First-principles data

Pb2ZrTiO6 (R3m, #160), Fe(i) center, growth conditions giving the lowest defect formation energy | r2SCAN with HSE06 band edges (remark: further charges may be stable) | formation energy ΔEf with the Fermi level at the center of the bandgap 1.41 eV
CaFe2Al10 (Cmcm, #63) | r2SCAN | Weiss constant θ 124 K
Pd2AuGa (P4/mmm, #123) | r2SCAN | magnitude of CQ(Au) 231 MHz | frequency of the uppermost Au NQR line 115 MHz
Bi6GeSe10 (R-3m) | r2SCAN+rVV10 (remark: has imaginary modes; without LO-TO splitting) | highest optical phonon frequency at Γ 185 1/cm
Hg3ZrS2Cl6 (P-3m1, #164) | r2SCAN+rVV10 | EFG Vzz (Hg) -57.3 ×10²¹ V/m² | η of the EFG at Hg 0.16 | magnitude of CQ(Hg) 536 MHz | frequency of the uppermost Hg NQR line 269 MHz
RhIr2Zn5 (I4/mmm, #139) | r2SCAN | EFG Vzz (Ir) 17.5 ×10²¹ V/m² | η of the EFG at Ir 0.18 | magnitude of CQ(Ir) 345 MHz | frequency of the uppermost Ir NQR line 173 MHz
film of Ge2Sb2Te5(0001) on Bi4Te3(10-14) | r2SCAN+rVV10 | interface dipole (ID) 0.37 eV
Mg2V2O7 (C2/c), holes | r2SCAN with spin–orbit coupling (remark: The holes are so heavy that they may hop rather than move in bands, which the calculation assumes) | (S²σ/τ)_max at T = 600 K 11 ×10¹⁰ W/(m K² s) | (S²σ/τ)_max at T = 900 K 12 ×10¹⁰ W/(m K² s)